According to ωB97M(2)//PBE0-D3(BJ), the gas-phase reaction cyclo[CH2CH2CH2CH2CH2CH2CHCH] → cyclo[CH2CH2CH2CHCH2CH2CHCH] + H (remark: not checked against measurements) has a molar enthalpy of reaction at 298 K of 386.8 kJ mol⁻¹. At the LAK on r2SCAN geometries level, an O atom (bonded to 1 In, 1 Ga and 1 Zn; 2.73 Å from the defect) at an O vacancy holding two H (charge +2; as one H on metal and a hydroxyl; the missing O was bonded to 1 In, 1 Ga and 1 Zn; nearest metals Ga at 1.8 Å, Zn at 2.1 Å, In at 2.1 Å, Ga at 3.0 Å and Zn at 3.6 Å) in amorphous In-Ga-Zn-O (In:Ga:Zn = 2:1:1) (remark: such values missed their lab check; a learned potential made the glass; includes a lasting rearrangement of the glass) shows a NQCC C_Q for ¹⁷O of 3.42 MHz. At the PBEsol ΔSCF on HSE06 geometries level, a Hf atom (bonded to 6 O at 2.07 to 2.32 Å; 1.9 Å from the defect's centre; 1.4 Å into the orthorhombic Hf0.5Zr0.5O2 from the interface) at an O vacancy (charge 0; 0.4 Å into the orthorhombic Hf0.5Zr0.5O2 from the interface) in a stack of orthorhombic Hf0.5Zr0.5O2(100) on amorphous SiO2 (remark: atoms' shifts narrowly missed their lab check; one small model of the interface; the alloy is an ordered stand-in; the frozen core made Hf's shifts 21% too large in test molecules) shows a XPS binding-energy shift of Hf 4f from the same atom's defect-free value of -0.48 eV, an initial-state component of the Hf 4f CLS vs. the same atom in the defect-free cell of 0.01 eV and a final-state (screening) contribution to the Hf 4f binding energy shift relative to the same atom in the defect-free structure of -0.49 eV. At the DFT-r2SCAN level, Ir on Si's site paired with one Si vacancy in IrSi [Pnma] (remark: this method missed its lab check on diffusion in compounds; the perfect crystal would probably distort at 0 K; the crystal distorts easily, so it may depend on the cell; may not be converged with the cell's size) shows a total diffusion barrier along the b axis including defect formation, at stoichiometry and 300 °C of 4.04 eV. According to HSE06 on r2SCAN geometries, a Zn atom (neighbours O at 1.91, 1.95, 1.98 and 2.02 Å; H at 1.76 Å; nearest metal Zn at 2.89 Å; 1.76 Å from the defect) at interstitial H (charge 0; as H on metal; nearest metals Zn at 1.8 Å, Zn at 2.4 Å, Ga at 2.4 Å, In at 2.5 Å and In at 2.9 Å) in InGaZnO4 in the amorphous state (remark: a learned potential made the glass; this form is never the stable one in HSE06) has a site-projected s spin magnetisation (PAW sphere) of -0.012 electrons, a p spin population ρ_p inside the atom's PAW sphere of -0.004 electrons and a spin-up minus spin-down d occupation in the atom's PAW sphere of 0.070 electrons. At the ωB97M-V//ωB97X-D3(BJ) level, the reactant complex of the gas-phase ligand exchange IrCp(CO)2 + AlH3 → IrH(CO)2 + AlH2Cp (singlet state) (remark: not checked against measurements) shows a relative enthalpy at 298 K (vs. separated reactants) of -81.6 kJ mol⁻¹. At the r2SCAN ΔSCF level, an O atom (neighbours Ga at 1.82 Å (which has 4 O), Ga at 1.93 Å (5 O), In at 2.19 Å (5 O); 3.68 Å from the defect) at interstitial H (charge -1; as H on metal; nearest metals In at 1.8 Å, In at 2.1 Å, Zn at 2.5 Å, Ga at 2.5 Å and Zn at 3.2 Å) in amorphous In-Ga-Zn oxide (In:Ga:Zn = 4:2:3) (remark: not checked against measurements; a learned potential made the glass; usually not the lowest form at this charge; without the cell's charged background, about 0.2 eV higher per unit of positive charge) shows a ΔBE(O 1s) relative to the O mean in the defect-free film of -0.18 eV. According to ωB97X-D3(BJ), gaseous BCpCl2⁺ (doublet, cation of: dichloro(cyclopentadienyl)borane) has a zero-point energy of 2.457 eV. At the HSE06-D3(BJ)//r2SCAN+rVV10 level, the reaction Al* + Ga(CH3)3(g) → [1 Ga in Al's place]* + Al(CH3)3(g) at a top Al atom (originally bonded to 3 O) on bare amorphous Al2O3 (1.11 nm² cell) (remark: not checked against measurements; one patch of a glass that a learned potential made) shows a reaction energy of the conversion of 2.11 eV. According to r2SCAN-D4//ωB97X-D3(BJ), the gas-phase dissociative electron attachment e⁻ + CuCl(PH3) → CuCl⁻ + PH3 (remark: not checked against measurements) has a minimum energy thermochemically required for the reaction at 0 K of 0.48 eV. At the B2GP-PLYP-D3(BJ)//ωB97X-D3(BJ) level, loss of neutral AlCl2 on electron ionization of gaseous AlCl2(NiPr2) to leave a rearranged NiPr2⁺ cation and 2 free electrons (remark: not checked against measurements) shows a minimum energy thermochemically required for the reaction at 0 K of 9.02 eV. According to r2SCAN + Boltzmann transport with a constant relaxation time, 4H-Ag [P63/mmc] (r2SCAN structure) (remark: this method missed its lab check on Hall coefficients for a constant mean free path) has a low-field ordinary Hall constant at 295 K for a field applied along the a direction (positive if hole-like) of -0.992 ×10⁻¹⁰ m³/C, a R_H (ordinary, B → 0, B ∥ c, T = 295 K, negative if electron-like) of -0.803 ×10⁻¹⁰ m³/C and a directional mean of the ordinary Hall coefficient for ω_cτ ≪ 1 at 295 K (R_H < 0 for electrons) of -0.929 ×10⁻¹⁰ m³/C. At the optB88-vdW//r2SCAN+rVV10 level, the reaction MoCl5 → MoCl4* + Cl* at a full inhibitor layer of bis(dimethylamino)dimethylsilane (bound by SiMe2(NMe2)2 + H* → SiC4H12N* + C2H7N; 2.0 per nm²) on non-crystalline TiO2 with 4.1 surface OH groups per square nanometer (1.46 nm² of surface per supercell) (remark: not checked against measurements; one patch of a glass that a learned potential made; the adsorbed precursor is ionized, so this holds only at about one per cell) shows an E_TS − E_IS, with the adsorbed state as initial state (IS) of 0.30 eV. According to ωB97M-V//ωB97X-D3(BJ), gaseous RuBr(CO)2⁺ (singlet, cation of: bromodicarbonylruthenium) has a singlet–triplet electronic energy gap (E_T − E_S) of 0.32 eV. According to r2SCAN with semicore states, an O atom (bonded to 2 In, 1 Ga and 1 Zn at 2.05 to 2.26 Å) in amorphous In-Ga-Zn-O (In:Ga:Zn = 3:2:1) (undefected host, quenched structure no. 1) (remark: such values missed their lab check; a learned potential made the glass) has a NQCC C_Q for ¹⁷O of -2.63 MHz. At the optB88-vdW//rev-vdW-DF2 level, CH2C(O)CHC(ads) → CHC(O)CHC(ads) + H(ads) on the Mo(110) surface (remark: the same calculation in rev-vdW-DF2 missed its lab check) shows an E_TS − E_IS, with the adsorbed reactant as initial state of 0.89 eV.